DFT results

Crystal & System & Method & Transition level ε(+1/0) measured from the VBM [eV] & Transition level ε(+1/0) measured down from the CBM [eV] \\
\hline
monoclinic CaGe2O5 & substitutional lanthanum impurity at the calcium site (LaCa) & HSE06 & 4.59 & 0.04 \\